## the gas-phase dissociative electron attachment e⁻ + C2F3I → CFI⁻ + CF2, parent molecule: trifluoroiodoethylene
CCSD(T)//ωB97X-D3(BJ) results
remark: not checked against measurements
reaction threshold energy from thermochemistry at 0 K: 2.11 eV